wurtzite AlN with Mg on 8.33% of the cation sites and Ti on 8.33% of the cation sites, (0001) film at +1% biaxial strain, one quasi-random Al40Mg4Ti4N48 cell; r2SCAN+rVV10; mean Born effective charge of N (perpendicular to c): -2.59 e; mean Born effective charge of N (along c): -2.80 e
wurtzite Al0.75Sc0.25N doped with 16.7% Ga on the cation sites, film orientation (0001), +3% biaxial strain, Al28Sc12Ga8N48 simulation cell, one quasi-random structure; r2SCAN+rVV10; mean Born effective charge of N (perpendicular to c): -2.72 e; mean Born effective charge of N (along c): -2.95 e
wurtzite Al0.67Sc0.33N doped with 16.7% Y on the cation sites, film orientation (0001), -1% biaxial strain, Al24Sc16Y8N48 simulation cell, one quasi-random structure; r2SCAN+rVV10; mean Born effective charge of N (perpendicular to c): -2.89 e; mean Born effective charge of N (along c): -3.01 e
hexagonal wurtzite Al0.67Sc0.33N with a cation-site Zn fraction of 4.17% and an anion-site O fraction of 4.17%, relaxed lattice parameters and positions (zero stress), one Al30Sc16Zn2N46O2 SQS, no configurational averaging; r2SCAN+rVV10; mean Born effective charge of N (perpendicular to c): -2.74 e; mean Born effective charge of N (along c): -2.94 e; mean Born effective charge of O (perpendicular to c): -2.40 e; mean Born effective charge of O (along c): -2.51 e
wurtzite AlN co-doped with Sr (25% of cation sites) and Ti (25% of cation sites), relaxed lattice parameters and positions (zero stress), one Al24Sr12Ti12N48 SQS, no configurational averaging; r2SCAN+rVV10; mean Born effective charge of N (perpendicular to c): -2.83 e; mean Born effective charge of N (along c): -2.88 e
wurtzite Al0.75Sc0.25N doped with 4.17% In on the cation sites, relaxed lattice parameters and positions (zero stress), one Al34Sc12In2N48 SQS, no configurational averaging; r2SCAN+rVV10; mean Born effective charge of N (perpendicular to c): -2.71 e; mean Born effective charge of N (along c): -2.86 e
wurtzite Al0.67Sc0.33N doped with 8.33% Y on the cation sites, film orientation (0001), -1% biaxial strain, Al28Sc16Y4N48 simulation cell, one quasi-random structure; r2SCAN+rVV10; mean Born effective charge of N (perpendicular to c): -2.83 e; mean Born effective charge of N (along c): -2.95 e
wurtzite AlN co-doped with Mg (16.7% of cation sites) and Zr (16.7% of cation sites), film orientation (0001), 0% biaxial strain, Al32Mg8Zr8N48 simulation cell, one quasi-random structure; r2SCAN+rVV10; mean Born effective charge of N (perpendicular to c): -2.69 e; mean Born effective charge of N (along c): -2.87 e
wurtzite GaN co-doped with Ca (8.33% of cation sites) and Si (8.33% of cation sites), relaxed lattice parameters and positions (zero stress), one Ga40Ca4Si4N48 SQS, no configurational averaging; r2SCAN+rVV10; mean Born effective charge of N (perpendicular to c): -2.65 e; mean Born effective charge of N (along c): -2.78 e
wurtzite GaN co-doped with Zn (25% of cation sites) and Ti (25% of cation sites), relaxed lattice parameters and positions (zero stress), one Ga24Zn12Ti12N48 SQS, no configurational averaging; r2SCAN+rVV10; mean Born effective charge of N (perpendicular to c): -2.80 e; mean Born effective charge of N (along c): -2.95 e
wurtzite Ga0.75Sc0.25N doped with 12.5% Gd on the cation sites, relaxed lattice parameters and positions (zero stress), one Ga30Sc12Gd6N48 SQS, no configurational averaging; r2SCAN+rVV10; mean Born effective charge of N (perpendicular to c): -2.87 e; mean Born effective charge of N (along c): -3.05 e
wurtzite AlN with Be on 12.5% of the cation sites and Ti on 12.5% of the cation sites, stress-free, one quasi-random Al36Be6Ti6N48 cell; r2SCAN+rVV10; mean Born effective charge of N (perpendicular to c): -2.62 e; mean Born effective charge of N (along c): -2.83 e
wurtzite GaN co-doped with Zn (16.7% of cation sites) and Hf (16.7% of cation sites), film orientation (0001), 0% biaxial strain, Ga32Zn8Hf8N48 simulation cell, one quasi-random structure; r2SCAN+rVV10; mean Born effective charge of N (perpendicular to c): -2.72 e; mean Born effective charge of N (along c): -2.90 e
wurtzite GaN co-doped with Zn (12.5% of cation sites) and Zr (12.5% of cation sites), relaxed lattice parameters and positions (zero stress), one Ga36Zn6Zr6N48 SQS, no configurational averaging; r2SCAN+rVV10; mean Born effective charge of N (perpendicular to c): -2.75 e; mean Born effective charge of N (along c): -2.92 e
wurtzite AlN with In on 8.33% of the cation sites and La on 8.33% of the cation sites, stress-free, one quasi-random Al40In4La4N48 cell; r2SCAN+rVV10; mean Born effective charge of N (perpendicular to c): -2.70 e; mean Born effective charge of N (along c): -2.83 e
wurtzite AlN co-doped with Ca (16.7% of cation sites) and Hf (16.7% of cation sites), film orientation (0001), -1% biaxial strain, Al32Ca8Hf8N48 simulation cell, one quasi-random structure; r2SCAN+rVV10; mean Born effective charge of N (perpendicular to c): -2.70 e; mean Born effective charge of N (along c): -2.82 e
wurtzite GaN co-doped with Li (4.17% of cation sites) and P (4.17% of cation sites), relaxed lattice parameters and positions (zero stress), one Ga44Li2P2N48 SQS, no configurational averaging; r2SCAN+rVV10; mean Born effective charge of N (perpendicular to c): -2.62 e; mean Born effective charge of N (along c): -2.74 e
wurtzite AlN co-doped with Li (4.17% of cation sites) and P (4.17% of cation sites), relaxed lattice parameters and positions (zero stress), one Al44Li2P2N48 SQS, no configurational averaging; r2SCAN+rVV10; mean Born effective charge of N (perpendicular to c): -2.51 e; mean Born effective charge of N (along c): -2.66 e
wurtzite AlN co-doped with Mg (25% of cation sites) and W (8.33% of cation sites), relaxed lattice parameters and positions (zero stress), one Al32Mg12W4N48 SQS, no configurational averaging; r2SCAN+rVV10; mean Born effective charge of N (perpendicular to c): -2.50 e; mean Born effective charge of N (along c): -2.70 e
wurtzite AlN co-doped with Zn (16.7% of cation sites) and Si (16.7% of cation sites), film orientation (0001), +1% biaxial strain, Al32Zn8Si8N48 simulation cell, one quasi-random structure; r2SCAN+rVV10; mean Born effective charge of N (perpendicular to c): -2.55 e; mean Born effective charge of N (along c): -2.69 e
wurtzite GaN co-doped with Li (12.5% of cation sites) and Zr (25% of cation sites), relaxed lattice parameters and positions (zero stress), one Ga30Zr12Li6N48 SQS, no configurational averaging; r2SCAN+rVV10; mean Born effective charge of N (perpendicular to c): -2.81 e; mean Born effective charge of N (along c): -3.05 e
wurtzite AlN co-doped with Ca (16.7% of cation sites) and Hf (16.7% of cation sites), relaxed lattice parameters and positions (zero stress), one Al32Ca8Hf8N48 SQS, no configurational averaging; r2SCAN+rVV10; mean Born effective charge of N (perpendicular to c): -2.70 e; mean Born effective charge of N (along c): -2.83 e
Al0.67Sc0.33N (wurtzite), Ti content 6.25% of cation sites, compensating cation vacancies 2.08% of cation sites, relaxed lattice parameters and positions (zero stress), one Al28Sc16Ti3N48 SQS, no configurational averaging; r2SCAN+rVV10; mean Born effective charge of N (perpendicular to c): -2.82 e; mean Born effective charge of N (along c): -3.03 e
wurtzite GaN co-doped with Ca (8.33% of cation sites) and Hf (8.33% of cation sites), relaxed lattice parameters and positions (zero stress), one Ga40Ca4Hf4N48 SQS, no configurational averaging; r2SCAN+rVV10; mean Born effective charge of N (perpendicular to c): -2.70 e; mean Born effective charge of N (along c): -2.87 e
wurtzite Al0.83Sc0.17N doped with 2.08% Y on the cation sites, relaxed lattice parameters and positions (zero stress), one Al39Sc8YN48 SQS, no configurational averaging; r2SCAN+rVV10; mean Born effective charge of N (perpendicular to c): -2.66 e; mean Born effective charge of N (along c): -2.81 e
wurtzite AlN co-doped with Li (8.33% of cation sites) and Ti (16.7% of cation sites), relaxed lattice parameters and positions (zero stress), one Al36Ti8Li4N48 SQS, no configurational averaging; r2SCAN+rVV10; mean Born effective charge of N (perpendicular to c): -2.64 e; mean Born effective charge of N (along c): -2.81 e
wurtzite Al0.83Sc0.17N doped with 8.33% Y on the cation sites, relaxed lattice parameters and positions (zero stress), one Al36Sc8Y4N48 SQS, no configurational averaging; r2SCAN+rVV10; mean Born effective charge of N (perpendicular to c): -2.72 e; mean Born effective charge of N (along c): -2.87 e
wurtzite AlN with Be on 8.33% of the cation sites and Sn on 8.33% of the cation sites, stress-free, one quasi-random Al40Be4Sn4N48 cell; r2SCAN+rVV10; mean Born effective charge of N (perpendicular to c): -2.53 e; mean Born effective charge of N (along c): -2.70 e
hexagonal wurtzite Al0.75Sc0.25N with a cation-site Zn fraction of 2.08% and an anion-site O fraction of 2.08%, relaxed lattice parameters and positions (zero stress), one Al35Sc12ZnN47O SQS, no configurational averaging; r2SCAN+rVV10; mean Born effective charge of N (perpendicular to c): -2.70 e; mean Born effective charge of N (along c): -2.85 e; mean Born effective charge of O (perpendicular to c): -2.41 e; mean Born effective charge of O (along c): -2.56 e
wurtzite Al0.67Sc0.33N doped with 16.7% B on the cation sites, film orientation (0001), -2% biaxial strain, Al24Sc16B8N48 simulation cell, one quasi-random structure; r2SCAN+rVV10; mean Born effective charge of N (perpendicular to c): -2.81 e; mean Born effective charge of N (along c): -2.85 e
wurtzite GaN with Li on 16.7% of the cation sites and Nb on 16.7% of the cation sites, stress-free, one quasi-random Ga32Li8Nb8N48 cell; r2SCAN+rVV10 (remark: the gap is narrow, which makes responses unsure); mean Born effective charge of N (perpendicular to c): -2.71 e; mean Born effective charge of N (along c): -2.94 e
wurtzite AlN with Zn on 8.33% of the cation sites and Si on 8.33% of the cation sites, (0001) film at -2% biaxial strain, one quasi-random Al40Zn4Si4N48 cell; r2SCAN+rVV10; mean Born effective charge of N (perpendicular to c): -2.52 e; mean Born effective charge of N (along c): -2.67 e